With r2SCAN, we obtain for Ag4PaSb3O12 (R3m, rhombohedral) a theoretical density of 6.95 g cm⁻³ and a cohesive energy of 4.47 eV atom⁻¹.

With r2SCAN, we obtain for La2ScO4 (I4/mmm) (no spin) a theoretical density of 6.26 g cm⁻³, a cohesive energy of 6.80 eV atom⁻¹ and a DOS at E_F of 0.214 per eV per atom.

Calculations on Mg3InN3 (P2/m) with r2SCAN yield a theoretical density of 4.04 g cm⁻³, an energy relative to competing phases of 55 meV/atom and a cohesive energy of 3.76 eV atom⁻¹.

With r²SCAN+rVV10, we obtain for Ru3Te5 (Pmn21) a theoretical density of 8.81 g cm⁻³, an energy relative to competing phases of 89 meV/atom, a cohesive energy of 4.37 eV atom⁻¹ and a DOS at E_F of 0.22 per eV per atom.

With r2SCAN, we obtain for CoGa2 (P4/mmm, tetragonal) a theoretical density of 7.52 g cm⁻³, a cohesive energy of 3.67 eV atom⁻¹ and a DOS at E_F of 0.523 per eV per atom.

Calculations on boron diselenide (BSe2) (Pnma, orthorhombic) with r2SCAN yield a theoretical density of 3.39 g cm⁻³, an energy relative to competing phases of 9 meV/atom and a cohesive energy of 3.93 eV atom⁻¹.

Calculations on NaAlSi5 (Cmc21) with LAK yield a theoretical density of 2.22 g cm⁻³ and an energy relative to competing phases of 91 meV/atom.

With r2SCAN, we obtain for Ta4CrSi3 (I4/mcm) a theoretical density of 11.83 g cm⁻³, an energy relative to competing phases of -1 meV/atom, a cohesive energy of 6.75 eV atom⁻¹ and a DOS at E_F of 0.27 per eV per atom.